Calculated properties

We ran DFT-r2SCAN on a fluorine interstitial defect in MoZn7 in #225 and found that its net cell magnetic moment change ΔM for one added F atom is 0.00 Bohr magnetons.
When Sn4P3 in #166 is calculated with DFT-r2SCAN, the enthalpy of formation is -0.01 eV/atom.
When MoIn31P32 in #215 is calculated with DFT-HSE06, the computed E_g is 0.71 eV.
When the (010) Ca2BiCrO6 surface in #36 is calculated with r2SCAN+U, the ΔE_H* (anion site) is -0.83 eV.
We ran DFT-r2SCAN on the (112) CuAu-type InGaAs2 surface and found that its adsorption energy of the undissociated CH4 molecule with the r²SCAN meta-GGA is -0.10 eV.
We ran r2SCAN+rVV10 on the neutral tellurium vacancy in LiGe3SbTe5 in #160 and found that its change in net spin moment caused by a single vacancy is 0.00 Bohr magnetons.
We ran r2SCAN+rVV10 on the (130) Ca2CdP2 surface in #36 and found that its electron affinity (semilocal DFT) is 1.92 eV and its semilocal ionization energy is 3.50 eV.
We ran r2SCAN+rVV10 on the (201) BiIn3Te3 surface in #8 and found that its surface energy σ is 0.48 J/m2.
We ran DFT-r2SCAN on the (112) Ni2GaGe3 surface in #20 (non-spin-polarized) and found that its surface energy σ is 1.13 J/m2.
We ran DFT-r2SCAN on CuHf6N4 in #63 and found that its net spin moment is 0.00 μB per atom.
When the (10-11) LiTi2Ir3 surface in #164 is calculated with DFT-r2SCAN, the work function is 2.98 eV.
We ran DFT-r2SCAN on Ti4As2O11 in #15 and found that its net spin moment is 0.00 μB per atom.
When Li2ZnSnTe4 in #121 is calculated with r2SCAN+rVV10, the computed E_g is 0.90 eV.
We ran HSE06+D3 on MoSe7F48 in #148 and found that its computed E_g is 6.34 eV.
We ran r2SCAN+rVV10 on InV3O9 in #15 and found that its rigidity modulus is 20 GPa and its Young's modulus (Y) is 49 GPa.
We ran DFT-r2SCAN on Zr5O2 in #15 and found that its mass per unit volume is 6.77 g/cm3, its ΔE vs. competing phases is 6 meV/atom, its E_coh per atom is 6.58 eV/atom and its density of states at the Fermi energy is 0.34 per eV per atom.